Simulation summary

Calculations on an O atom (bonded to 3 Ru of the surface; one of 2 alike) of reacted RuO4 (split into O2Ru (on Ru) and 2 × O (on Ru)) on bare (0001)-oriented ruthenium surface (surface coverage 0.99 nm⁻²) with r2SCAN+rVV10 (remark: other products may be lower) yield a shortest bond length O-Ru (to the surface) of 1.96 Å, a longest bond length O-Ru (to the surface) of 2.02 Å and a height above the adsorbate-free surface's top heavy atom of 1.2 Å.